Ca2NiPdNH in Pmmm, No. 47
functional: DFT (r2SCAN)
remark: the magnetic order is undecided
total magnetic moment per atom: 0.09 μB/atom

YPd3Bi3 in C2/m, No. 12
functional: r²SCAN+rVV10
cell volume per atom: 23.2 A^3/atom

Ni3RuSb3 in Cmcm, No. 63
functional: r²SCAN+rVV10
cell volume per atom: 16.2 A^3/atom

Sb2TeSe2 in R-3m, No. 166
functional: vdW-DF-cx
total magnetic moment per atom: 0.00 μB/atom

SrMnGa2O6 in C2/c, No. 15
functional: r²SCAN+U
cell volume per atom: 12.9 A^3/atom

LaPd5 in P6/mmm, No. 191, (21-31) facet
functional: DFT (r2SCAN)
electron work function: 4.27 eV

Sr5C2Te in P-6m2, No. 187
functional: DFT (r2SCAN)
remark: the magnetic order is undecided
site magnetic moment (max.): 0.04 Bohr magnetons
magnetization: 0.03 T
unsigned degree of spin polarisation at EF: 48 %

Cs2Ti2NbTe5 in P-6m2, No. 187
functional: DFT (r2SCAN)
calculated band-gap energy: 0.00 eV

Hf2TeO6 in P21/c
functional: r²SCAN+rVV10
formation energy per atom: -2.93 eV atom⁻¹

ZnNbF6 in P21/c, No. 14
functional: r²SCAN+rVV10
formation energy per atom: -3.03 eV atom⁻¹

ordered Ta0.125Nb0.875Mn2Sn in Pmm2, No. 25
functional: DFT (r2SCAN)
shear modulus μ: 60 GPa
Young's modulus: 147 GPa

RhTiS3 in P-31m
functional: r²SCAN+rVV10
formation energy per atom: -1.08 eV atom⁻¹